Simulation summary

bare Ru(0001) vs. methylated a-SiO2 as a SiOCH model (2.8 nm⁻² Si-CH3, 1.4 nm⁻² OH), initial uptake of (ethylcyclopentadienyl)(pyrrolyl)ruthenium after the inhibitor bis(dimethylamino)dimethylsilane (100 Pa; a full layer wherever it stays), precursor supplied at 10 Pa; transition-state theory on r2SCAN+rVV10 (no better than guessing on published processes) (remark: this method missed its lab check on sticking probabilities; first steps on ideal surfaces, not a film's selectivity; one patch of a glass that a learned potential made; the slab may have a lower form; this approach missed its lab check on selectivity; uptake on Ru(0001) may be too high; uptake on SiOCH is rough); log10 of the uptake rate on Ru(0001) over that on SiOCH (150 °C) 6.6; log10 of the uptake rate on Ru(0001) over that on SiOCH (250 °C) 4.4; log10 of the uptake rate on Ru(0001) over that on SiOCH (350 °C) 3.1